[HSE06] ordered Zn0.5Cd1.5GaNO2 (No. 1): density = 6.367 g/cm³, mean distance to the nearest neighbour = 1.979 Å, lattice constant a = 5.474 Å, lattice constant b = 5.872 Å, lattice constant c = 5.899 Å, mean distance from Zn to its 4 nearest neighbours = 2.032 Å
[r2SCAN] SrLa2ZrO6 (No. 146): density = 5.720 g/cm³, mean distance to the nearest neighbour = 2.206 Å, lattice constant a = 6.034 Å, lattice constant c = 15.26 Å, mean distance from La to its 6 nearest neighbours = 2.458 Å
[r2SCAN] Zr3Ta3Ir2 (No. 155): density = 13.64 g/cm³, mean distance to the nearest neighbour = 2.698 Å, lattice constant a = 7.466 Å, lattice constant c = 9.086 Å, mean distance from Zr to its 14 nearest neighbours = 3.066 Å, mean distance from Ta to its 14 nearest neighbours = 3.056 Å
[r2SCAN] Ta3IrRu3Al (No. 107): density = 14.46 g/cm³, mean distance to the nearest neighbour = 2.674 Å, lattice constant a = 4.295 Å, lattice constant c = 26.52 Å, mean distance from Ru to its 13 nearest neighbours = 2.843 Å, mean distance from Ir to its 13 nearest neighbours = 2.857 Å
[r2SCAN] Ti3Nb3Ge4 (Amm2): density = 7.261 g/cm³, mean distance to the nearest neighbour = 2.580 Å, lattice constant a = 3.509 Å, lattice constant b = 9.612 Å, lattice constant c = 9.669 Å, mean distance from Nb to its 4 nearest neighbours = 2.675 Å
[HSE06] Cu4Al4S4TeSe3 (Pm): density = 4.243 g/cm³, mean distance to the nearest neighbour = 2.329 Å, lattice constant a = 6.704 Å, lattice constant b = 7.820 Å, lattice constant c = 6.742 Å, β of the conventional cell = 108.8 °
[r2SCAN] Ag6Ga4Al2Se9S3 (No. 1): density = 5.197 g/cm³, mean distance to the nearest neighbour = 2.390 Å, lattice constant a = 5.880 Å, lattice constant b = 5.998 Å, lattice constant c = 16.71 Å, mean distance from Se to its 4 nearest neighbours = 2.540 Å
[r2SCAN] LaCu2Au (No. 63): density = 9.499 g/cm³, mean distance to the nearest neighbour = 2.725 Å, lattice constant a = 6.411 Å, lattice constant b = 11.55 Å, lattice constant c = 4.371 Å, mean distance from Au to its 12 nearest neighbours = 3.054 Å